Computed values

## WGe3O8 (space group Immm)
DFT (PBEsol) results
remark: doubtful: the cell and its end members may not have kept one structure
energy of mixing from GeO2 and WO2 in the P42/mnm structure: 71.35 meV/atom

## WGeO4 (space group I41md)
DFT-LDA results
remark: doubtful: it includes the strain energy of another functional's geometry
energy of mixing from GeO2 and WO2 in the P42/mnm structure: 119.4 meV/atom